Calculated properties

compound, space group, system, functional, remark, result
orthorhombic HfSr2Te4(100) surface, "Pbam, #55", 8.2 Å thick film, HSE06, -, nearest-neighbor distance averaged over all atoms 2.957 Å; z_max − z_min of the slab's atomic positions 7.569 Å; min. internuclear distance 2.748 Å
orthorhombic Al5Ga2BAs8, "Fmm2, #42", "neutral vacancy on the arsenic sublattice (site 2 of 4), 32 atoms per supercell", HSEsol, "doubtful: a hybrid seldom loses a moment, so this one has probably kept a false state from its start", calculated largest energy gap near the Fermi level 1.095 eV; calculated energy gap between occupied and unoccupied states 0.000 eV; net μ_spin per cell 0.000 μ_B; max. atomic spin moment ms 0.000 μ_B
monoclinic Zr2HfS2Te2Se2, "Cm, #8", -, rev-vdW-DF2, doubtful: it includes the strain energy of another functional's geometry, formation energy from the elements -1.30 eV per atom
orthorhombic Ir4FeRu, "Pmmm, #47", "neutral vacancy on the iridium sublattice (next to 1 Fe, 7 Ir and 4 Ru), 36 atoms per supercell", PBEsol, -, average DOS within approximately ±0.4 eV of the Fermi level 1.046 states/eV per atom; spin polarisation in the vicinity of the Fermi level -0.20 %; max. atomic spin moment ms 2.321 μ_B
Pt11Al5, P2/m, "neutral Pt vacancy (site 1 of 7), 32-atom cell", HSE06, -, average DOS within approximately ±0.4 eV of the Fermi level 0.269 states/eV per atom
Ca2Pt6Pd2P, Cm, -, HSE06, -, average DOS within approximately ±0.4 eV of the Fermi level 0.363 states/eV per atom
triclinic Sn2In2Ag5(010) surface, "P-1, #2", 20.3 Å thick film, HISS, -, calculated VBM–CBM gap 0.00 eV
DyAlO3, Pnma, "(001) surface, 5.2 Å film", PBEsol, -, calculated VBM–CBM gap 0.16 eV
trigonal Sn3Ag5Pd4, "P3m1, #156", "arsenic replacing tin (next to 6 Ag and 6 Sn), on 1 of 12 sublattice sites", r2SCAN, -, average DOS within approximately ±0.4 eV of the Fermi level 0.336 states/eV per atom
Ru2NiCu, P4/mmm, "neutral Ru-on-Cu antisite, 36-atom cell", r²SCAN+SOC, -, average DOS within approximately ±0.4 eV of the Fermi level 1.193 states/eV per atom
monoclinic Ni2LaO4, "C2/c, #15", "zirconium replacing lanthanum, on 1 of 4 sublattice sites", r2SCAN, -, substitutional energy -1.05 eV
tetragonal Ni5Pd2Fe(100) surface, "I4/mmm, #139", 7.3 Å thick film, PBEsol, -, net magnetic moment μ 0.87 μB per atom
rhombohedral MoMg3O6, "R3, #146", "antimony replacing magnesium (site 1 of 3), on 1 of 21 sublattice sites", rev-vdW-DF2, doubtful: it includes the strain energy of another functional's geometry, substitutional energy 5.35 eV
Ga2Al3BAs6, Cm, "Zn substituting for Al (site 3 of 3), 1 in 18", HSE06, -, calculated largest energy gap near the Fermi level 1.182 eV; calculated energy gap between occupied and unoccupied states 0.000 eV
rhombohedral In2Au4Sb(11-20) surface, "R-3m, #166", 9.0 Å thick film, HSE06, -, average DOS within approximately ±0.2 eV of the Fermi level 0.261 states/eV per atom
orthorhombic Pb3Sn4InCo4, "Amm2, #38", -, r²SCAN+rVV10, -, average DOS within approximately ±0.4 eV of the Fermi level 0.650 states/eV per atom; ΔH_mix relative to CoInSn (P4/mbm) and CoSnPb (P4/mbm) -0.107 meV atom⁻¹
monoclinic TiNb3Hf3C7, "Cm, #8", "neutral niobium on the hafnium site (site 3 of 3), 42-atom supercell, elemental reference states", HSE06, doubtful: it includes the strain energy of another functional's geometry, energy of formation 0.77 eV
trigonal GeSb4Se4, "P-3m1, #164", "arsenic replacing germanium, on 1 of 4 sublattice sites", HSE06, -, calculated energy gap between occupied and unoccupied states 0.000 eV
YRh2NiSi2, Imma, "Au substituting for Ni, 1 in 6", r2SCAN, -, substitutional energy 1.28 eV
hexagonal CoRu3(10-10) surface, "P6_3/mmc, #194", 4.6 Å thick film, r2SCAN, -, average DOS within approximately ±0.2 eV of the Fermi level 1.520 states/eV per atom
monoclinic BiIn2SbS4, "P2/m, #10", -, BEEF-vdW, -, average DOS within approximately ±0.4 eV of the Fermi level 0.167 states/eV per atom
Zr2Ag2In3Sn, Fmmm, -, MS-PBEl, doubtful: it includes the strain energy of another functional's geometry, formation energy from the elements -0.35 eV per atom
rhombohedral Al4AgLaGe2, "R-3m, #166", -, rMS-RPBEl, -, average DOS within approximately ±0.4 eV of the Fermi level 0.246 states/eV per atom
GaInSSe, -, 2D slab, PBEsol, -, ionisation energy 5.86 eV
tetragonal Al2Cu2PtRhTi2, "P-4m2, #115", -, HSE06, -, calculated VBM–CBM gap 0.00 eV
tetragonal CuSrO2, -, "silicon replacing copper, Si doping level: 12.5%", r²SCAN+SOC, -, average DOS within approximately ±0.4 eV of the Fermi level 0.245 states/eV per atom
Ag3Te, P63/mmc, "(0001) surface, 7.1 Å film", LDA, doubtful: it includes the strain energy of another functional's geometry, E_surf 0.79 J m-2
trigonal PtPdSb2(10-10) surface, "P-3m1, #164", 3.6 Å thick film, r²SCAN+SOC, -, calculated VBM–CBM gap 0.00 eV
monoclinic Ga2InAs2Sb, "Cm, #8", -, WC, -, calculated VBM–CBM gap 0.00 eV
rhombohedral ZrHfCr2N4, "R3m, #160", -, r2SCAN, doubtful: it includes the strain energy of another functional's geometry, formation energy from the elements -1.33 eV per atom
rhombohedral CdMgTe2(11-20) surface, "R3m, #160", 9.2 Å thick film, r2SCAN, -, calculated VBM–CBM gap 2.39 eV
rhombohedral Ag3Na2KP2, "R-3m, #166", "neutral sodium on the potassium site, 32-atom supercell, elemental reference states", PET-OMAD-S+D3(BJ) (machine-learned potential), -, energy of formation 0.52 eV